Within r²SCAN, a (110) slab of NbRu5Al4 (#123) (film thickness 6.4 Å) is found to have an average nearest-neighbour interatomic distance of 2.561 angstrom, a slab thickness d between the centres of the outermost atoms of 4.516 angstrom and a shortest interatomic distance d_min of 2.523 angstrom.

A (11-20) slab of YScCTe (#186) (film thickness 5.5 Å) was studied in r²SCAN, where its average nearest-neighbour interatomic distance equals 2.413 angstrom, its slab thickness d between the centres of the outermost atoms equals 5.039 angstrom and its shortest interatomic distance d_min equals 2.143 angstrom.

Within r²SCAN, a (10-10) slab of Ni2AgIn (#164) (film thickness 5.8 Å) is found to have an average nearest-neighbour interatomic distance of 2.465 angstrom, a slab thickness d between the centres of the outermost atoms of 4.548 angstrom and a shortest interatomic distance d_min of 2.364 angstrom.

A (010) slab of Fe2HfSi2 (#57) (film thickness 6.9 Å) was studied in PBEsol (remark: doubtful), where its average nearest-neighbour interatomic distance equals 2.345 angstrom, its slab thickness d between the centres of the outermost atoms equals 6.357 angstrom and its shortest interatomic distance d_min equals 2.207 angstrom.

Within PBEsol, the (100) surface of AgPb2ClBr4 (C2/m) (5.9 Å film) is found to have an average nearest-neighbour interatomic distance of 2.727 angstrom, a slab thickness d between the centres of the outermost atoms of 4.404 angstrom and a shortest interatomic distance d_min of 2.478 angstrom.

Within r²SCAN, a (10-10) slab of Ti2NbRu6Al3 (#164) (film thickness 11.1 Å) is found to have an average nearest-neighbour interatomic distance of 2.545 angstrom, a slab thickness d between the centres of the outermost atoms of 9.812 angstrom and a shortest interatomic distance d_min of 2.390 angstrom.

A (10-10) slab of lithium selenoindate (LiInSe2) (#166) (film thickness 11.2 Å) was studied in r²SCAN, where its average nearest-neighbour interatomic distance equals 2.606 angstrom, its slab thickness d between the centres of the outermost atoms equals 10.63 angstrom and its shortest interatomic distance d_min equals 2.479 angstrom.

Within r²SCAN, the (101) surface of MgCo5Ga4 (P4/mmm) (11.2 Å film) (remark: doubtful) is found to have an average nearest-neighbour interatomic distance of 2.433 angstrom, a slab thickness d between the centres of the outermost atoms of 10.74 angstrom and a shortest interatomic distance d_min of 2.339 angstrom.

A (100) slab of HfZrSn (#129) (film thickness 6.1 Å) was studied in r²SCAN, where its average nearest-neighbour interatomic distance equals 2.966 angstrom, its slab thickness d between the centres of the outermost atoms equals 4.329 angstrom and its shortest interatomic distance d_min equals 2.884 angstrom.

Within r²SCAN, a (010) slab of Hf5Ga (#65) (film thickness 13.1 Å) is found to have an average nearest-neighbour interatomic distance of 3.007 angstrom, a slab thickness d between the centres of the outermost atoms of 10.77 angstrom and a shortest interatomic distance d_min of 2.975 angstrom.

Within r²SCAN, a (100) slab of TaPt2Ni (#59) (film thickness 11.0 Å) is found to have an average nearest-neighbour interatomic distance of 2.628 angstrom, a slab thickness d between the centres of the outermost atoms of 8.892 angstrom and a shortest interatomic distance d_min of 2.576 angstrom.

Within PBEsol, a (10-10) film of Ta2W9Mo (about 8 Å thick ({211} on the underlying cubic axes), with Nb for the outermost W) is found to have an average nearest-neighbour interatomic distance of 2.662 angstrom, a thickness excluding van der Waals radii of 6.425 angstrom and a shortest interatomic distance between a substituted site and the remainder of the film of 2.608 angstrom.

Within r²SCAN, a (101) slab of Ti3Mo2Zn (#123) (film thickness 6.0 Å) is found to have an average nearest-neighbour interatomic distance of 2.547 angstrom, a slab thickness d between the centres of the outermost atoms of 4.643 angstrom and a shortest interatomic distance d_min of 2.474 angstrom.

A (10-11) slab of MgCu6Zn6 (#191) (film thickness 7.6 Å) was studied in r²SCAN, where its average nearest-neighbour interatomic distance equals 2.486 angstrom, its slab thickness d between the centres of the outermost atoms equals 6.388 angstrom and its shortest interatomic distance d_min equals 2.385 angstrom.

A (11-20) slab of CaZnSi (#194) (film thickness 4.2 Å) was studied in r²SCAN, where its average nearest-neighbour interatomic distance equals 2.545 angstrom, its slab thickness d between the centres of the outermost atoms equals 1.999 angstrom and its shortest interatomic distance d_min equals 2.336 angstrom.

A (100) slab of TiSi2C3 (#44) (film thickness 9.4 Å) was studied in HSE06, where its average nearest-neighbour interatomic distance equals 1.864 angstrom, its slab thickness d between the centres of the outermost atoms equals 8.152 angstrom and its shortest interatomic distance d_min equals 1.792 angstrom.